Computed values

ZrCl4 adsorbed on GaN(10-10), with one F on each top Ga and one H on each top N, coverage 1.01 per nm², intact by r²SCAN+rVV10 (remark: at best metastable, as a reacted form is lower in r2SCAN+rVV10) → surface deformation energy 0.23 eV, adsorbate distortion energy 0.76 eV, interaction energy of adsorbate and substrate frozen in their adsorbed geometries -2.67 eV, nonlocal correlation contribution to the adsorption energy (dispersion) -0.48 eV, adsorption ΔZPE 0.03 eV, highest normal-mode wavenumber of the adsorbate in the harmonic approximation 404 cm-1
AsH3 adsorbed on hydroxylated wurtzite ZnO(0001) with 5.6 bridging OH per nm², coverage 0.92 per nm², intact by r²SCAN+rVV10 (remark: the slab has an unscreened polarization field) → surface deformation energy 0.01 eV, adsorbate distortion energy 0.00 eV, interaction energy of adsorbate and substrate frozen in their adsorbed geometries -0.43 eV, nonlocal correlation contribution to the adsorption energy (dispersion) -0.21 eV, adsorption ΔZPE 0.03 eV, highest normal-mode wavenumber of the adsorbate in the harmonic approximation 2192 cm-1
HBr adsorbed on H-terminated Ge(110), with one H on each top Ge atom, coverage 0.74 per nm², intact by r²SCAN+rVV10 → surface deformation energy 0.01 eV, adsorbate distortion energy 0.00 eV, interaction energy of adsorbate and substrate frozen in their adsorbed geometries -0.17 eV, nonlocal correlation contribution to the adsorption energy (dispersion) -0.09 eV, adsorption ΔZPE 0.02 eV, highest normal-mode wavenumber of the adsorbate in the harmonic approximation 2433 cm-1
W(NtBu)2(NMe2)2 adsorbed on hydroxylated β-Ga2O3(010), with 5.8 terminal OH and 5.8 bridging OH per nm², coverage 0.49 per nm², intact by r²SCAN+rVV10 (remark: at best metastable, as a reacted form is lower in r2SCAN+rVV10) → surface deformation energy 1.21 eV, adsorbate distortion energy 1.53 eV, interaction energy of adsorbate and substrate frozen in their adsorbed geometries -4.31 eV, nonlocal correlation contribution to the adsorption energy (dispersion) -1.08 eV
adsorbed GeH4 on a bare monoclinic HfO2 (001) surface, coverage 0.95 per nm², intact by r²SCAN+rVV10 (remark: the surface is metastable, as it has a lower form; at best metastable, as a reacted form is lower in r2SCAN+rVV10) → surface deformation energy 0.05 eV, adsorbate distortion energy 0.05 eV, interaction energy of adsorbate and substrate frozen in their adsorbed geometries -0.65 eV, nonlocal correlation contribution to the adsorption energy (dispersion) -0.21 eV, adsorption ΔZPE 0.06 eV, highest normal-mode wavenumber of the adsorbate in the harmonic approximation 2226 cm-1
WF6 adsorbed on AlN(10-10), with one OH on each top Al and one H on each top N, coverage 1.08 per nm², intact by r²SCAN+rVV10 (remark: partly dissociated, with a bond stretched by over 18%; the surface is metastable, as it has a lower form; at best metastable, as a reacted form is lower in r2SCAN+rVV10; a bond of the surface opens) → surface deformation energy 3.96 eV, adsorbate distortion energy 3.92 eV, interaction energy of adsorbate and substrate frozen in their adsorbed geometries -9.25 eV, nonlocal correlation contribution to the adsorption energy (dispersion) -0.43 eV
AlMe2(OiPr) adsorbed on Si(111), with one CH3 on each top Si atom, coverage 0.87 per nm², intact by r²SCAN+rVV10 → surface deformation energy 0.01 eV, adsorbate distortion energy 0.06 eV, interaction energy of adsorbate and substrate frozen in their adsorbed geometries -0.59 eV, nonlocal correlation contribution to the adsorption energy (dispersion) -0.36 eV